| crystal | space group | case | method | remark | result |
|---|---|---|---|---|---|
| tetragonal YPd5Al4 | P4/mmm, No. 123 | ε_[100] = +1.5%, uniaxial | r2SCAN | doubtful: the k-mesh, or the interpolation on it, may be too coarse | energy relative to the unstrained cell 1.250 meV/atom; uniaxial stress, positive in tension 1.711 GPa |
| hexagonal Co7Ag | P-6m2, No. 187 | ε_[11-20] = -1.2%, uniaxial | MACE-MPA-0 (machine-learned potential) | - | energy relative to the unstrained cell 1.141 meV/atom; uniaxial stress, positive in tension -2.627 GPa |
| L12 PtNi3 | Pm-3m | +3% uniaxial strain along [110] | MEAM (force field) | - | energy relative to the unstrained cell 7.108 meV/atom; uniaxial stress, positive in tension 6.041 GPa |
| gamma-InSe | R3m | -1.2% biaxial strain in the (10-10) plane | MACE-MPA-0+D3(BJ) (machine-learned potential) | - | energy relative to the unstrained cell 1.421 meV/atom; mean in-plane stress, positive in tension -0.646 GPa |
| Rb2K2AuBr2Cl | P2/m | +3.6% biaxial strain in the (001) plane | BEEF-vdW | - | energy relative to the unstrained cell 5.408 meV/atom; mean in-plane stress, positive in tension 0.597 GPa |
| tetragonal RbCl2 | I4/mmm, No. 139 | under biaxial strain of +3% in the (110) plane | AM05 | - | energy relative to the unstrained cell 4.516 meV/atom; mean in-plane stress, positive in tension 0.619 GPa |
| monoclinic SrV2MoO8 | C2/m, No. 12 | under biaxial strain of -1.5% in the (010) plane | MACE-MPA-0 (machine-learned potential) | - | energy relative to the unstrained cell 2.310 meV/atom; mean in-plane stress, positive in tension -1.585 GPa |
| HfTiNi2Si2 | R3m | -0.5% biaxial strain in the (0001) plane | MACE-MPA-0+D3(BJ) (machine-learned potential) | - | energy relative to the unstrained cell 0.702 meV/atom; mean in-plane stress, positive in tension -1.535 GPa |
| monoclinic C13H11Br2N2Sb | Cm, No. 8 | under biaxial strain of +2% in the (001) plane | PBEsol | - | energy relative to the unstrained cell 0.267 meV/atom; mean in-plane stress, positive in tension 0.141 GPa |
| rhombohedral Ti2VNi3 | R-3m, No. 166 | under uniaxial strain of +2% in the [1-100] direction, other dimensions fixed | MEAM (force field) | - | energy relative to the unstrained cell 4.526 meV/atom; uniaxial stress, positive in tension 5.112 GPa |
| rhombohedral Na5H4F | R-3m, No. 166 | under biaxial strain of +0.5% in the (0001) plane | PET-MAD-S 1.6 (machine-learned potential) | - | energy relative to the unstrained cell 0.126 meV/atom; mean in-plane stress, positive in tension 0.303 GPa |
| Mg3P2 | C2/m | -2.4% biaxial strain in the (001) plane | SevenNet-0 (machine-learned potential) | - | energy relative to the unstrained cell 8.600 meV/atom; mean in-plane stress, positive in tension -2.913 GPa |
| trigonal SrBi2O6 | P-31m, No. 162 | ε_[11-20] = +3%, uniaxial | MACE-MPA-0+D3(BJ) (machine-learned potential) | - | energy relative to the unstrained cell 4.847 meV/atom; uniaxial stress, positive in tension 3.168 GPa |
| tetragonal CuFeS2 | I-4, No. 82 | under uniaxial strain of +4.5% in the [001] direction, other dimensions fixed | SevenNet-0 (machine-learned potential) | - | energy relative to the unstrained cell 6.869 meV/atom; uniaxial stress, positive in tension 2.798 GPa |
| orthorhombic Ag2FeSnS4 | Fmm2, No. 42 | (001) in-plane biaxial strain of +2%, no out-of-plane cell relaxation | SevenNet-0 (machine-learned potential) | - | energy relative to the unstrained cell 4.932 meV/atom; mean in-plane stress, positive in tension 1.661 GPa |
| Pt2Mo-type VNi2 | Immm, No. 71 | [010], [100] shear strain component = +3% | MEAM (force field) | doubtful: it relaxed to a cell whose proportions differ from the given one's by over 8% | energy relative to the unstrained cell 4.463 meV/atom; shear stress 3.918 GPa |